{"formula": "La3Ni2Ge2(100) surface", "sg": "Immm", "case": "8.5 Å film", "xc": "hybrid DFT (HSE06)", "density of states N(E) averaged over approximately E_F ± 0.2 eV [states/eV per atom]": 0.593}
{"formula": "ordered TiIn0.5Al0.5", "sg": "P4/mmm", "case": "molybdenum-for-titanium substitution (MoTi), 1 in 16", "xc": "DFT (r2SCAN)", "energy of substitution [eV]": 0.69}
{"formula": "CaP", "sg": "P-62m", "xc": "DFT (r2SCAN)", "calculated band gap [eV]": 0.62}
{"formula": "W4Ge3Si5", "sg": "Amm2", "case": "Al substituting for Si (next to 3 Ge, 2 Si and 5 W), 5% Al", "xc": "hybrid DFT (HSE06)", "density of states N(E) averaged over approximately E_F ± 0.4 eV [states/eV per atom]": 0.131}
{"formula": "Y6BSe3S2(010) surface", "sg": "C2/m", "case": "5.9 Å film", "xc": "rev-vdW-DF2", "workfunction [eV]": 3.01}
{"formula": "NaPrTiO4", "sg": "P4/nmm", "case": "(100) surface, 9.3 Å film", "xc": "PET-OMat-S (machine-learned potential)", "surface energy γ [J m⁻²]": 0.83}
{"formula": "HfZr12Al3", "sg": "P4/mmm", "case": "neutral vacant zirconium site (VZr) (site 5 of 5), 32-atom cell", "xc": "hybrid DFT (HSE06)", "density of states N(E) averaged over approximately E_F ± 0.4 eV [states/eV per atom]": 0.828}
{"formula": "Sc3In2Al3N8", "sg": "P2/m", "case": "neutral N interstitial, 32-atom cell", "xc": "vdW-DF2", "total magnetic moment per cell [μ_B]": 0.909, "maximum atom-resolved spin moment [μ_B]": 0.213}